First-principles data

We ran r2SCAN+rVV10 on hydroxylated, reconstructed tetragonal SrTiO3(001) with a SrO termination, twofold Sr-bridging OH and lattice OH, after adsorbing 5.0 HF per nm² (1.21 nm² cell) (remark: a rebuilt layer, which a real surface needn't reach; from a provisional projection) and found that its average H–O ICOHP of added H bonded to 1 O is -9.17 eV and its ICOBI bond index of the H–O bonds, averaged over added H with O coordination number 1 is 0.72.